First-principles data

With r2SCAN+rVV10, we obtain for Y3Te4 in Pbam a theoretical band gap Eg of 0.00 eV. With HSE06, we obtain for Ca3Zr2O7 in Cmcm a theoretical band gap Eg of 5.04 eV. Calculations on CuPd5Se8 in F-43m with r²SCAN yield a theoretical band gap Eg of 0.00 eV. With DD-RSH-CAM with spin-orbit coupling, we obtain for YGa3N4 in Cm a theoretical band gap Eg of 2.81 eV. With r2SCAN+U, we obtain for Bi2Fe4O9 in Pbam a theoretical band gap Eg of 2.60 eV. As measured, it has a band gap of 2.1 eV (approximate value). With HSE06, we obtain for AlGeTe in R-3m a theoretical band gap Eg of 1.31 eV. Calculations on Ba2ZnGe2O7 in P-421m with DD-r2SCANH with spin-orbit coupling yield a theoretical band gap Eg of 6.78 eV. Calculations on Li2FeCrO4 in C2/m with r2SCAN+U yield a theoretical band gap Eg of 1.51 eV. Calculations on Ca9Ge3O2 in P-3m1 with HSE06 yield a theoretical band gap Eg of 0.69 eV. With HSE06, we obtain for InAs a theoretical band gap Eg of 0.42 eV. Experiment gives it a band gap of 0.36 eV (zinc blende). With HSE06+D3, we obtain for Cu2ZnSiTeSe3 in P1 a theoretical band gap Eg of 1.97 eV. With DD-r2SCANH with spin-orbit coupling, we obtain for Ba7W4O19 in C2/m a theoretical band gap Eg of 5.08 eV. With HSE06, we obtain for Ge3F8 in P21/c a theoretical band gap Eg of 5.87 eV. Calculations on Au2GeTe2Se in Cmc21 with HSE06 yield a theoretical band gap Eg of 0.00 eV. With an optimally tuned hybrid with spin-orbit coupling, we obtain for stillwellite-type LaGeBO5 in P31 a theoretical band gap Eg of 7.21 eV. Calculations on AgIn3Sb2Te2 in Fmm2 with HSE06+D3 yield a theoretical band gap Eg of 0.62 eV.